DFT results

AlN(101̄0) with coadsorbed NH₂ and H, one on each first-layer Al and N atom, respectively, Hf atom (bonded to 4 Cl, and to 2 N of the surface) of intact adsorbed HfCl4, coverage 1.08 × 10¹⁴ cm⁻²
functional: PBEsol ΔSCF on r²SCAN+rVV10 geometries
remark: not checked against measurements; less sure for a transition metal in a compound
hafnium 4f7/2 core-electron binding energy shift (ΔCEBE) from Hf bonded to 4 Cl in gaseous HfCl₄: -3.30 eV

Mo(110) (clean surface), reaction C2H5S* → C2H5* + S* at a full inhibitor layer of diethyl sulfide (bound by Et2S → C2H5S* + C2H5*; 2.6 per nm²), surface cell area 1.54 nm²
functional: r²SCAN+rVV10
remark: this method missed its lab check on layers' densities and losses; other bonds change too; the products may lie far above their lowest places; the reference surface relaxed to a lower form
ΔEr (products adsorbed on the surface): -0.54 eV

beta-Ta2H in C222, r2SCAN structure, axes a < b < c
functional: r²SCAN + Boltzmann transport with a constant mean free path
remark: this method missed its lab check
apparent charge-carrier density from the modulus of the mean Hall constant at 295 K: 3.56 ×10²² cm⁻³
Hall mobility per nanometre of carrier mean free path (T = 295 K): 1.93 cm2/V·s

near-interface V_O at Si(001)/SiO₂, interface model 2, at a depth of 0.2 Å in amorphous SiO₂ from interface 1, 2-fold coordinated by Si
functional: DFT-r2SCAN
remark: one site in one model; one charge is only metastable; not converged with the cell's size; the same calculation in HSE06 missed its lab check
ε(+2/+1) − E_VBM, Si: -0.46 eV
ε(+2/0) − E_VBM, Si: -1.36 eV

the aqueous cleavage of the Ge-O bond of GeCl(OH)2-OGeH3 (a cluster model of GeO2) by H2O2 (keeping its O-O bond), 3 further explicit waters, etchant at 1 mol/L, associative path
functional: ωB97M-V/SMD//B3LYP-D4
remark: this method missed its lab check
relative Gibbs energy of the pre-reactive complex (25 °C, separated reactants as zero): 17.6 kJ mol⁻¹
activation free energy ΔG‡ from the isolated reactants to TS1 at 25 °C (H transfer with formation of the Ge-O bond): 42.5 kJ mol⁻¹
ΔG(INT1, adduct) at 25 °C relative to separated reactants: 38.1 kJ mol⁻¹
relative Gibbs energy of TS2 (hydrogen transfer, 25 °C, separated reactants as zero): 41.7 kJ mol⁻¹
Gibbs free energy of the second intermediate (adduct) relative to the separated reactants at 25 °C: 32.8 kJ mol⁻¹
relative Gibbs energy of TS3 (Ge-O scission, 25 °C, separated reactants = 0): 48.8 kJ mol⁻¹

hydrogen interstitial (H_i) in a-In-Ga-Zn-O with In:Ga:Zn = 10:1:1, mean over samples
functional: HSE06 + transition-state theory with r²SCAN prefactors
remark: a learned potential made the glass; the activation energy is too high, to judge by measurements
activation energy of the defect's diffusivity at charge +1, 100 to 400 °C: 1.43 eV

gaseous AlMeEt, name: ethyl(methyl)aluminium
functional: r²SCAN-D4//ωB97X-D3(BJ)
adiabatic ionization energy: 6.21 eV

diffusion of the interstitial H in bulk CsCl-type IrAl
functional: DFT-r2SCAN
remark: not checked against measurements
migration energy: 0.56 eV

B1-MgO/B1-CaO (110) superlattice, 1 and 1 cation planes in turn, stress-free, space group P4/mmm, pseudocubic axes a ≤ b, single domain at 0 K and fixed strain
functional: DFT-PBEsol
remark: not checked against measurements; r2SCAN+rVV10 misses the rise in permittivity seen in real (Be,Mg)O films
directionally averaged static relative permittivity εr: 37.5
static permittivity ε⊥ perpendicular to the layers: 34.2
static relative permittivity along the a axis: 34.2
static dielectric constant along b: 34.2
static εr along c: 44.0

gaseous BBr3(py)⁻, doublet, anion of: tribromo(pyridine)boron
functional: ωB97X-D3(BJ)
Hirshfeld charge on B: 0.07 e
lowest Hirshfeld partial charge on any Br atom: -0.24 e
most positive Hirshfeld charge on a single Br atom: -0.20 e
Hirshfeld charge on the pyridine ligand: -0.39 e
net Hirshfeld spin population at the B site: 0.02
minimum Br atomic spin population (Hirshfeld): 0.00

non-crystalline In–Ga–Zn oxide with [In]:[Ga]:[Zn] = 1:1:2, O atom (bonded to 2 In and 2 Zn; 3.68 Å from the defect) at interstitial H (charge +1; as a hydroxyl; nearest metals Zn at 2.5 Å, Zn at 2.6 Å, In at 2.8 Å, Zn at 2.8 Å and Zn at 2.9 Å)
functional: HSE06 on r²SCAN geometries
remark: such values missed their lab check; a learned potential made the glass
nuclear quadrupole coupling constant C_Q of ¹⁷O: -3.93 MHz

β-ZrF₄(100) surface, reaction Zr* + 4 F* + 3 NH3(g) → Zr vacancy + ZrF(NH2)3(g) + 3 HF(g) at a top Zr atom (originally bonded to 6 F), 1.54 nm² supercell
functional: HSE06-D3(BJ)//r²SCAN+rVV10
remark: r2SCAN+rVV10 missed its lab check on which materials etch
overall ΔE per removed atom: 6.73 eV

wurtzite AlN with Hf on 12.5% of the cation sites and compensating vacancies on 4.17% of the cation sites, stress-free, one quasi-random Al40Hf6N48 cell
functional: r²SCAN+rVV10
mean qB(Al): 2.50 e
mean qB(Hf): 2.35 e
mean qB(N): -2.38 e

Al-terminated θ-CuAl2(110) under a thin melt-quenched Ta layer, layer of 26 atoms per nm², mean of 2 samples, cut with its top layer 1.35 Å above the next (Al) layer, termination variant 1, 163 Å² surface cell
functional: PBEsol + Boltzmann transport
remark: the same calculation in r2SCAN missed its lab check on pure metals; a learned potential made the layer; so thin a layer can crystallize, which makes the result depend on the cell
complement of the specularity parameter, 1 - p (0 for specular scattering): 0.940
one surface's contribution to (ρ − ρ0)d in a thick film, averaged over all current directions: 11.74 μΩ cm nm
(ρ_film − ρ0)·t/2 for a thick film with two identical surfaces, j ∥ [001]: 10.56 μΩ cm nm
(ρ_film − ρ0)·t/2 for a thick film with two identical surfaces, j ∥ [11̄0]: 12.93 μΩ cm nm

[Co(C₂H₆O₇P₂)(H₂O)₄]⁺ cation in water, octahedral, singlet, ligand bound by 2 phosphoryl O, protonated at alcohol O and phosphoryl O ×2; ligand, in any protonation state: 1-hydroxyethane-1,1-diphosphonate
functional: ωB97M-V/SMD//B3LYP-D4 with no outer waters
lowest Wiberg bond order from Co to the ligand's phosphoryl O: 0.42
highest Wiberg bond order from Co to the ligand's phosphoryl O: 0.43
lowest Co–OH2 Wiberg bond index: 0.31
highest WBI among the Co–H2O bonds: 0.36

clean (1̄11) face of HfO₂ in the monoclinic phase, surface Hf atom (bonded to 6 O, and to C of the adsorbate; 1.4 Å below the adsorbate-free surface's top heavy atom) beside intact adsorbed Ru(EtCp)2, coverage 0.76 × 10¹⁴ cm⁻²
functional: r²SCAN ΔSCF on r²SCAN+rVV10 geometries
remark: its lab check passed, but had no case like this; its calibration, in a metal, may not carry over; less sure for a transition metal in a compound
binding energy Eb of the hafnium 4f7/2 level with respect to the vacuum level of the surface without adsorbates (calibrated to one measured line): 21.62 eV

germanium dangling bond with three germanium neighbors after hydrogen addition, close to the interface of HfO₂ with Ge(001), depth 0.6 Å in the Ge, lower (001) face against HfO₂, interface 2
functional: DFT-r2SCAN
remark: one site in one model; a lower structure may be missing; not checked against measurements
BE w.r.t. interstitial H at 5.3 Å into Ge (BE > 0 if bound, EF = E_VBM of Ge): 1.87 eV
E_bind w.r.t. interstitial H lying 5.3 Å into the Ge (mid-gap Fermi energy in Ge, positive for exothermic binding): 1.87 eV
binding energy relative to interstitial H at a depth of 5.3 Å in the Ge (positive if bound) with the Fermi level at the Ge conduction band minimum: 1.72 eV

diamond cubic Si in Fd3̄m, S–vacancy complex (S_Si–V_Si), net charge -1, electron spin 1/2, roughly Cs local symmetry
functional: DFT-HSE06
remark: sensitive to the k-mesh
total net spin on sulfur atoms: 0.01 electrons
total net spin on silicon atoms: 0.99 electrons

bare TiN(100), tricarbonyl(2,3-dimethylbutadiene)ruthenium adsorbed on a full inhibitor layer of butanal (bound by butanal → C4H7O* + ½ H2; 5.6 per nm²), 1.78 nm² cell
functional: transition-state theory on r²SCAN+rVV10
remark: not checked against measurements; with estimated vibrations
common logarithm of k_des in s⁻¹ for the molecularly adsorbed species leaving intact at 150 °C: 12.5

reaction SF₂Cl(g) → SF₂(g) + Cl(g)
functional: r²SCAN-D4//ωB97X-D3(BJ)
remark: not checked against measurements
bond strength (BDE, 0 K): 1.58 eV

the reaction Ru(CO)4* → Ru(CO)3* + CO* on Ru(0001) precovered with 3.9 H per nm², 1.02 nm² cell
functional: harmonic transition-state theory on optB88-vdW//rev-vdW-DF2
remark: the same calculation in rev-vdW-DF2 missed its lab check on clean surfaces' barriers; the search may have missed a lower arrangement of the layer; an earlier saddle may be higher; may be too fast, as any rise to the separated fragments isn't counted
log₁₀ of the reaction probability per gas-surface collision at 300 °C, without blocking by the layer: 0.0

adsorbed HBr on bare W(110), non-dissociative adsorption, θ = 0.88 nm⁻²
functional: r²SCAN+rVV10
remark: at best metastable, as a reacted form is lower in r2SCAN+rVV10
net Bader charge of the adsorbate: -0.06 e
adsorbate-induced work function change: -0.57 eV

non-crystalline In–Ga–Zn oxide with [In]:[Ga]:[Zn] = 1:3:2, O atom (bonded to 3 Ga; 2.80 Å from the defect) at an O vacancy (charge +2; the missing O was bonded to 3 Ga; nearest metals Ga at 1.9 Å, Ga at 1.9 Å, Ga at 2.4 Å, Zn at 2.7 Å and Zn at 3.1 Å)
functional: DFT-r2SCAN
remark: such values missed their lab check; a learned potential made the glass
nuclear quadrupole coupling constant C_Q of ¹⁷O: 4.31 MHz
quadrupolar asymmetry parameter ηQ: 0.80

[Ni(HSO₄)(H₂O)₅]⁺ cation in water, octahedral, triplet, ligand bound by 1 sulfuryl O, protonated at sulfuryl O; ligand, in any protonation state: sulfate
functional: ωB97M-V/SMD//B3LYP-D4 with 12 explicit outer waters
net intrinsic atomic orbital charge of the outer-sphere water molecules: 0.42 e

Co3 cluster on a (101)-oriented α-cristobalite SiO₂ substrate with an areal density of 4.9 Si-CH₃/nm², lowest-energy non-flat-lying structure
functional: r²SCAN+rVV10
shortest Co-Co internuclear distance in the cluster: 2.25 angstrom
nearest-neighbor distance to a surface O atom: 2.04 angstrom
total Bader charge of the cluster: 0.06 e
Hirshfeld-partitioned net spin moment on the supported cluster: 6.8 μ_B
adhesion energy relative to the free cluster frozen in its supported geometry (positive = bound): 0.99 eV

Co in Fm3̄m, free-standing 0.73 nm diameter [100] nanowire, 14 atoms per period
functional: DFT-PBEsol
remark: this method missed its lab check on elements' work functions
work function: 4.27 eV

NiSi₂P₃ in Imm2, axes a < c < b
functional: r²SCAN + Boltzmann transport with electron-phonon scattering
remark: this method missed its lab check on Hall coefficients for a constant mean free path; so anisotropic that a polycrystal's value can lie far from the mean
ordinary low-field Hall coefficient RH for B ∥ a at 295 K (negative for electrons): 42.8 ×10⁻¹⁰ m³/C
normal Hall coefficient at 295 K (low field along b, negative for n-type conduction): 14.1 ×10⁻¹⁰ m³/C
initial slope dρ_H/dB of the ordinary Hall resistivity at 295 K for B ∥ c (negative if electron-like): 11.8 ×10⁻¹⁰ m³/C
directionally averaged low-field Hall coefficient R0 at T = 295 K: 22.9 ×10⁻¹⁰ m³/C
phonon-limited μH at 295 K (from directional averages): 63 cm2/V·s

a free-standing (101) film of 8 cation layers cut from polar orthorhombic (Pca21) Hf0.5Zr0.5O2, polar axis c, Hf and Zr in alternate planes, with 2 × (F⁻ added on the positive face and O replaced by F on the negative face) per 37 Å² cell
functional: r²SCAN+rVV10
remark: not checked against measurements; it may have no barrier to the lower form; only metastable
average net cation charge from Bader analysis in cation layer 7, counted from the face with positive bound charge: 2.68 e
average net cation charge from Bader analysis in cation layer 8, counted from the face with positive bound charge: 2.62 e

cubic GaP, Au-on-Ga substitution (Au_Ga), total spin moment of 2 μB in the 0 charge state and 1 μB in the -1 charge state
functional: DFT-HSE06
remark: the spin is unsure; such values missed their lab check
PL band width W(0 K) for electron capture by the 0 state: 0.12 eV
full width at half maximum of the emission band at 0 K for hole capture at charge -1: 0.13 eV

AlRu in Pm3̄m, free-standing 1.12 nm thick (111) film, 13-layer slab, Al-terminated on both sides
functional: RPBE on rescaled r²SCAN geometries
electronic density of states at the Fermi energy, N(EF): 1.13 states/(eV atom)

adsorbed rhodium cluster of 5 atoms on clean distorted cubic TaN(100), lowest-lying isomer found, unreacted with the support
functional: RPBE
remark: the same calculation in r2SCAN+rVV10 missed its lab check; a larger cell may hold a lower, longer shape; rests on an intact structure that is metastable against reacting with the surface; a soft, vacancy-free slab, unlike the real crystal
cluster binding energy per atom vs. separated adatoms on the surface (positive = bound): 0.49 eV
energy cost of splitting off one atom as an isolated adatom: 0.84 eV
excess energy per atom relative to the bulk metal: 0.65 eV
Eb/n relative to isolated gas-phase atoms (positive = bound): 4.34 eV

the gas-phase dissociation WOCl4(OH2)⁻ → WOCl3(OH2) + Cl⁻
functional: ωB97M-V//ωB97X-D3(BJ)
remark: not checked against measurements
energy of dissociation at 0 K: 2.52 eV